{"compound": "B2 FeCo", "system": "(111) face, top layer Co, then Fe and, on the other side, top layer Fe, then Co", "method": "DFT-r2SCAN", "averaged surface energy E_surf [J m⁻²]": 2.95, "mean tensile surface stress averaged over in-plane directions [N/m]": 2.2}
{"compound": "K2AgSb3O9", "space_group": "Pn-3", "system": "interstitial H, in the growth that favours it most", "method": "r²SCAN with HSE06 band edges", "formation energy E_f of the defect with charge +1 for a Fermi level at the top of the valence band [eV]": -1.02, "formation energy E_f of the defect with charge 0 for a Fermi level at the top of the valence band [eV]": 1.84, "formation energy E_f of the defect with charge -1 for a Fermi level at the top of the valence band [eV]": 4.71}
{"compound": "Bi7Nb3O18", "space_group": "P1", "system": "substitutional Pb impurity at the Bi site, under growth conditions most conducive to the defect, on the 1a site at (0.91, 0.71, 0.41)", "method": "r²SCAN with HSE06 band edges", "formation energy E_f of the defect with charge -1 for a Fermi level at the top of the valence band [eV]": 1.84}
{"compound": "B-type Sc2O3", "system": "(010) face, top layer Sc2O3, then Sc2O3, from the bulk band edges", "method": "DFT-HSE06", "electron affinity (EA) [eV]": 0.77}
{"compound": "ordered Cd0.75Zn0.25Te", "space_group": "I-42m", "system": "substitutional Fe impurity at the Zn site", "method": "r²SCAN+rVV10 with HSE06 band edges", "no. of unpaired e⁻ (charge +1)": 5, "no. of unpaired e⁻ (charge 0)": 4, "no. of unpaired e⁻ (charge -1)": 3}
{"compound": "ScSb3Te6", "space_group": "R-3m", "system": "Sc migration by the interstitial mechanism, charge: 3, path: the easiest", "method": "r²SCAN+rVV10 on a learned potential's paths", "migration barrier [eV]": 1.08}
{"compound": "patronite VS4", "space_group": "C2/c", "system": "(11-1) face, top layer 2 S, then S", "method": "r²SCAN+rVV10", "isotropic surface stress f (tensile positive) [N/m]": 0.0}
{"compound": "Ti6C2O", "space_group": "P42/mnm", "method": "DFT-r2SCAN", "computed bandgap [eV]": 0.00}
{"compound": "BiCo2BP2O10", "space_group": "P21/m", "system": "(010) surface, ending in half a plane of O over half a plane of O, P, Co, O, O, BiBO2, O, O, Co, P and 2 O, from the bulk band edges", "method": "DFT-HSE06", "ionization energy [eV]": 9.62}
{"compound": "Rb2TbScTe4", "space_group": "P2/m", "system": "vacancy on the Sc sublattice, under the most favorable growth conditions for the defect", "method": "r²SCAN+rVV10 with HSE06 band edges", "remark": "further charges may be stable", "defect formation energy with EF halfway between the VBM and CBM [eV]": 1.78}
{"compound": "n = 2 Ruddlesden–Popper Sr3Ti2O7", "system": "substitutional vanadium impurity at the Ti site", "method": "r²SCAN with HSE06 band edges", "emission linewidth at room temperature for hole capture by the 0 charge state [eV]": 0.63}
{"compound": "Li4Ba", "space_group": "P6_3/mmc", "system": "(10-10) face, top layer half a layer of Li, then Li, 4 Li, 2 Li, Ba, 2 Li, Ba, 2 Li, 4 Li, Li, 4 Li and 2 Ba", "method": "DFT-r2SCAN", "work function φ [eV]": 2.91}
{"compound": "YGG (Y3Ga5O12)", "system": "(110) face, top layer half a layer of Ga, then O, from the bulk band edges", "method": "DFT-r2SCAN", "ionization energy [eV]": 7.20}
{"compound": "NbS3-I", "space_group": "P-1", "experiment": "NbS3 (type II, P21/m): band gap = 0.38 eV (Peierls gap 2Δ of the charge-density-wave state)", "method": "r²SCAN+rVV10", "computed minimum direct energy gap [eV]": 0.76}
{"compound": "Mg6GeO8", "space_group": "Fm-3m", "system": "(100) face, top layer O, then Mg4O2, from the bulk band edges", "method": "DFT-HSE06", "ionization energy [eV]": 6.69}
{"compound": "SrBi2O6", "space_group": "P-31m", "system": "(10-11) surface, ending in O over O and Bi", "method": "DFT-r2SCAN", "surface energy [J m⁻²]": 0.78}
{"compound": "BaSe2", "space_group": "I4_1/amd", "method": "r²SCAN+rVV10", "monolayer electron affinity χ [eV]": 2.86, "layer thickness z_max − z_min from atomic coordinates [Å]": 2.40, "single-layer strain on separation from the parent crystal [%]": 0.0, "bulk interlayer spacing [Å]": 5.07, "d_min (interlayer, atom to atom) [Å]": 3.44}
{"compound": "CsDyZnSe3", "space_group": "Cmcm", "system": "(130) surface, ending in Zn over Cs, from the bulk band edges", "method": "r²SCAN+rVV10", "remark": "4f levels left out", "electron affinity (EA) [eV]": 2.44}
{"compound": "cubic GaN", "system": "substitutional Fe impurity at the Ga site", "method": "r²SCAN with HSE06 band edges", "charge-state transition level (2+/+) referenced to the VBM [eV]": 0.06, "charge-state transition level (2+/+) under the CBM [eV]": 2.95, "charge-state transition level (+/0) referenced to the VBM [eV]": 0.66, "charge-state transition level (+/0) under the CBM [eV]": 2.34}
{"compound": "LaCuZr2N4", "space_group": "Cmcm", "system": "(130) face, top layer half a layer of Cu, then LaN, from the bulk band edges", "method": "DFT-HSE06", "ionization energy [eV]": 3.66}
{"compound": "Na4MgGe2Se6", "space_group": "C2", "system": "(001) face, top layer half a layer of Na, then Se, from the bulk band edges", "method": "DFT-HSE06", "electron affinity (EA) [eV]": 1.24}
{"compound": "CaO2", "space_group": "C2/c", "system": "substitutional S impurity at the O site", "method": "DFT-HSE06", "charge-state transition level (+/0) referenced to the VBM [eV]": 0.65, "charge-state transition level (+/0) under the CBM [eV]": 4.52}
{"compound": "FeSi4As4", "space_group": "P1", "system": "substitutional Se impurity at the As site, under growth conditions most conducive to the defect, on the 1a site at (0.16, 0.02, 0.31)", "method": "r²SCAN with HSE06 band edges", "formation energy E_f of the defect with charge +1 for a Fermi level at the top of the valence band [eV]": -0.32, "formation energy E_f of the defect with charge 0 for a Fermi level at the top of the valence band [eV]": 1.39, "formation energy E_f of the defect with charge -1 for a Fermi level at the top of the valence band [eV]": 3.31}
{"compound": "CuHg2AlS4", "space_group": "I-4", "system": "substitutional Si impurity at the Al site, under the most favorable growth conditions for the defect", "method": "r²SCAN with HSE06 band edges", "formation energy E_f of the defect with charge +1 for a Fermi level at the top of the valence band [eV]": -0.72, "formation energy E_f of the defect with charge 0 for a Fermi level at the top of the valence band [eV]": 0.61}
{"compound": "CrTa2O6", "space_group": "P4_2/mnm", "system": "(100) face, top layer 3 O, then CrTa2, from the bulk band edges", "method": "DFT-r2SCAN", "ionization energy [eV]": 4.99}
{"compound": "low quartz (SiO2)", "system": "substitutional As impurity at the Si site paired with a substitutional Ga impurity at the Si site", "method": "PBE0", "pairing energy (energy cost of separating the pair) for As_Si^{+} + Ga_Si^{0} -> (As_Si–Ga_Si)^{+} [eV]": 0.48, "pairing energy (energy cost of separating the pair) for As_Si^{+} + Ga_Si^{-} -> (As_Si–Ga_Si)^{0} [eV]": 1.38, "pairing energy (energy cost of separating the pair) for As_Si^{-} + Ga_Si^{-} -> (As_Si–Ga_Si)^{2-} [eV]": -0.84}
{"compound": "ordered GaSb0.125As0.875", "space_group": "F-43m", "system": "vacancy on the Ga sublattice, 16e Wyckoff site, (x, y, z) = (0.13, 0.13, 0.13)", "method": "r²SCAN with HSE06 band edges", "no. of unpaired e⁻ (charge +1)": 0.00, "no. of unpaired e⁻ (charge -1)": 0.00, "no. of unpaired e⁻ (charge -2)": 1}
{"compound": "CaMg2As2", "space_group": "P-3m1", "system": "substitutional Pr impurity at the Ca site", "method": "r²SCAN with HSE06 band edges", "remark": "4f levels left out", "charge-state transition level (+/0) referenced to the VBM [eV]": 1.61, "charge-state transition level (+/0) under the CBM [eV]": 0.30}
{"compound": "Y2Se3", "space_group": "Fddd", "system": "As on Se's site, site 32h at 0.12 0.37 0.21, in the growth that favours it most", "method": "r²SCAN+rVV10 with HSE06 band edges", "defect formation energy with EF halfway between the VBM and CBM [eV]": 1.42}
{"compound": "YCu3O4", "space_group": "Pm-3n", "method": "DFT-r2SCAN", "ΔHf [eV per atom]": -1.62}
{"compound": "Ba3Sb4", "space_group": "Fdd2", "system": "(101) face, top layer Sb, then Sb and Ba, from the bulk band edges", "method": "r²SCAN+rVV10", "electron affinity (EA) [eV]": 3.20}
{"compound": "BaMnSbF", "space_group": "P4/nmm", "system": "(101) face, top layer Sb, then MnF, from the bulk band edges", "method": "r²SCAN+rVV10", "electron affinity (EA) [eV]": 3.34}